First-principles data

baddeleyite-type hafnia, hydrogen interstitial defect complexed with indium substituting for hafnium (H$_{\mathrm{i}}$–In$_{\mathrm{Hf}}$), ground-state structure at each charge state q | HSEsol (remark: not checked against measurements) | relaxation volume ΔV$_{rel}$ of the +1 charge state, Fermi energy at the valence band edge: 3.8 Å^3 | relaxation volume for q = +1, E$_{F}$ at the CBM: 5.6 Å^3
magnesium oxide (MgO) [Fm-3m, No. 225], lithium substituting for magnesium complexed with gallium substituting for magnesium (LiMg–GaMg), ground-state structure at each charge state q | DD-r²SCAN (remark: not checked against measurements) | relaxation volume of the defect with charge 0: -2.1 Å^3 | lowest (most negative or least positive) strain derivative of the formation energy among defect orientations, (001) biaxial tension, q = 0: 31 meV/% | maximum dE_f/dε over defect orientations for biaxial tensile strain in the (001) plane, charge state 0: 39 meV/% | minimum ∂E$_{form}$/∂ε over orientations, uniaxial tension along [110] with lateral relaxation, charge state 0: 15 meV/% | dE_f/dε for uniaxial stress ∥ [110] (ε > 0 in tension, q = 0, max. over orientations): 22 meV/%
baddeleyite (zirconium dioxide), nitrogen substituting for oxygen complexed with calcium substituting for zirconium (NO–CaZr), ground-state structure at each charge state q | HSE06 (remark: not checked against measurements) | relaxation volume ΔV$_{rel}$ of the +2 charge state, Fermi energy at the valence band edge: 12.6 Å^3 | relaxation volume for q = +2, E$_{F}$ at the CBM: 11.4 Å^3
4H-SiC [P63mc], Al on Si's site next to As on Si's site, in its lowest form at each charge | HSE06 (remark: not checked against measurements) | relaxation volume of the defect with charge 0: 5.4 Å^3 | rate of change of formation energy with (001) in-plane biaxial tensile strain at charge 0: -141 meV/% | minimum ∂E$_{form}$/∂ε over orientations, uniaxial tension along [100] with lateral relaxation, charge state 0: -57 meV/% | dE_f/dε for uniaxial stress ∥ [100] (ε > 0 in tension, q = 0, max. over orientations): -55 meV/%
α-quartz germania [P3$_{1}$21, No. 152], copper interstitial defect (Cu$_{\mathrm{i}}$), ground-state configuration along the migration path | r2SCAN (remark: a rival form or path lies close; not checked against measurements) | relaxation volume ΔV$_{rel}$ of the +2 charge state, Fermi energy at the valence band edge: 4.8 Å^3 | relaxation volume for q = +2, E$_{F}$ at the CBM: 18.1 Å^3
diamond cubic Si [Fd-3m], Ag on Si's site next to interstitial H, in its lowest form at each charge | HSE06 | relaxation volume ΔV$_{rel}$ of the +1 charge state, Fermi energy at the valence band edge: 9.5 Å^3 | relaxation volume for q = +1, E$_{F}$ at the CBM: 6.6 Å^3 | minimum dE_f/dε over defect orientations for biaxial tensile strain in the (001) plane, q = +1, E$_{F}$ at the VBM: -183 meV/% | largest (most positive) strain derivative of the formation energy among defect orientations, (001) biaxial tension, charge state +1, Fermi level at the valence band maximum: 8 meV/% | lowest slope of formation energy vs. tensile strain among defect orientations, uniaxial stress along [110], charge +1, Fermi level at the valence band maximum: -135 meV/% | formation energy change per unit tensile strain under [110] uniaxial stress, highest value over orientations, q = +1, E$_{F}$ at the valence band maximum: 47 meV/%
wurtzite GaN [P63mc], As on N's site next to interstitial Li, in its lowest form at each charge | r2SCAN (remark: not checked against measurements) | relaxation volume ΔV$_{rel}$ of the +1 charge state, Fermi energy at the valence band edge: 22.3 Å^3 | relaxation volume for q = +1, E$_{F}$ at the CBM: 28.0 Å^3 | sensitivity of the defect formation energy to biaxial tensile strain in the (001) plane, charge state +1, electron chemical potential at the VBM: -437 meV/% | lowest slope of formation energy vs. tensile strain among defect orientations, uniaxial stress along [100], charge +1, Fermi level at the valence band maximum: -150 meV/% | formation energy change per unit tensile strain under [100] uniaxial stress, highest value over orientations, q = +1, E$_{F}$ at the valence band maximum: -143 meV/%
ordered Hf$_{0.5}$Zr$_{0.5}$O$_{2}$ [Pc, No. 7], scandium substituting for hafnium complexed with carbon substituting for oxygen (ScHf–CO), ordered alloy, lowest-energy configuration for each charge state | HSE06 (remark: the pair may not be bound; not checked against measurements) | relaxation volume ΔV$_{rel}$ of the -3 charge state, Fermi energy at the valence band edge: 10.7 Å^3 | relaxation volume for q = -3, E$_{F}$ at the CBM: 5.5 Å^3 | sensitivity of the defect formation energy to biaxial tensile strain in the (001) plane, charge state -3, electron chemical potential at the VBM: -149 meV/% | first derivative of the defect formation energy with respect to tensile strain, [100] uniaxial stress, q = -3, Fermi level pinned at the top of the valence band: 27 meV/%
c-boron arsenide, boron vacancy complexed with beryllium substituting for boron (VB–BeB), ground-state structure at each charge state q | DD-r²SCAN (remark: the spin is unsure; the pair may not be bound; not checked against measurements) | relaxation volume ΔV$_{rel}$ of the -2 charge state, Fermi energy at the valence band edge: 2.2 Å^3 | relaxation volume for q = -2, E$_{F}$ at the CBM: 4.3 Å^3 | minimum dE_f/dε over defect orientations for biaxial tensile strain in the (001) plane, q = -2, E$_{F}$ at the VBM: -93 meV/% | largest (most positive) strain derivative of the formation energy among defect orientations, (001) biaxial tension, charge state -2, Fermi level at the valence band maximum: 93 meV/% | lowest slope of formation energy vs. tensile strain among defect orientations, uniaxial stress along [110], charge -2, Fermi level at the valence band maximum: -90 meV/% | formation energy change per unit tensile strain under [110] uniaxial stress, highest value over orientations, q = -2, E$_{F}$ at the valence band maximum: 181 meV/%
cobalt monosilicide (CoSi) [P2$_{1}$3, No. 198], one added atom of silicon, Co-site kick-out, with the displaced Co kept in the cell | r2SCAN | defect relaxation volume (216-site supercell): 20.8 Å^3 | nearest defect atom–Co distance: 2.04 Å | net atomic charge of the Si defect atom from Bader analysis: 0.73 e
MoP [P-6m2], interstitial C, another low site, C next to 1 P and 3 Mo, host P displaced off the lattice sites, 0.95 Å from the nearest ideal P site | r2SCAN (remark: rough, from a coarse k-mesh) | Ω$_{rel}$: 13.3 Å^3
beta-gallium(III) oxide, silicon substituting for gallium complexed with iron substituting for gallium (SiGa–FeGa), ground-state structure at each charge state q | DD-r²SCAN (remark: not checked against measurements) | relaxation volume of the defect with charge 0: 0.4 Å^3
zincblende gallium arsenide [F-43m, No. 216], lithium interstitial defect complexed with copper substituting for gallium (Li$_{\mathrm{i}}$–Cu$_{\mathrm{Ga}}$), ground-state structure at each charge state q | r2SCAN | relaxation volume of the defect with charge 0: 1.1 Å^3 | lowest (most negative or least positive) strain derivative of the formation energy among defect orientations, (001) biaxial tension, q = 0: -14 meV/% | maximum dE_f/dε over defect orientations for biaxial tensile strain in the (001) plane, charge state 0: -2 meV/% | minimum ∂E$_{form}$/∂ε over orientations, uniaxial tension along [110] with lateral relaxation, charge state 0: -24 meV/% | dE_f/dε for uniaxial stress ∥ [110] (ε > 0 in tension, q = 0, max. over orientations): 21 meV/%
rhombohedral LAO [R-3c, No. 167], magnesium substituting for aluminum complexed with fluorine substituting for oxygen (MgAl–FO), ground-state structure at each charge state q | HSEsol (remark: rough, as the host's stress is far from linear; not checked against measurements) | relaxation volume ΔV$_{rel}$ of the +1 charge state, Fermi energy at the valence band edge: 7.2 Å^3 | relaxation volume for q = +1, E$_{F}$ at the CBM: 5.5 Å^3
diamond (carbon), hydrogen interstitial defect complexed with magnesium on a lattice site (H$_{\mathrm{i}}$–Mg$_{\mathrm{C}}$), ground-state structure at each charge state q | HSE06 | relaxation volume of the defect with charge 0: 12.7 Å^3 | lowest (most negative or least positive) strain derivative of the formation energy among defect orientations, (001) biaxial tension, q = 0: -696 meV/% | maximum dE_f/dε over defect orientations for biaxial tensile strain in the (001) plane, charge state 0: -603 meV/% | minimum ∂E$_{form}$/∂ε over orientations, uniaxial tension along [110] with lateral relaxation, charge state 0: -394 meV/% | dE_f/dε for uniaxial stress ∥ [110] (ε > 0 in tension, q = 0, max. over orientations): -237 meV/%
gold (Au) [Fm-3m, No. 225], gold vacancy migration, native-atom diffusion, not impurity diffusion | r2SCAN | ground-state relaxation volume: -6.8 Å^3 | saddle-point relaxation volume: -3.6 Å^3